Computed values

When cubic perovskite barium ruthenium trioxide is calculated with r2SCAN, the DOS at EF is 0.241 states/eV per atom, the spin polarization ratio near the Fermi energy is -56.64 % and the maximum spin magnetic moment on a single atom is 1.308 μ_B. When TlBPAs (#160) (-2% biaxial strain parallel to (11-20)) is calculated with PBEsol, the DOS at EF is 0.124 states/eV per atom, the energy difference ΔE with respect to the unstrained lattice is 7.176 meV/atom and the mean in-plane stress σ∥ (positive = tensile) is -3.058 GPa.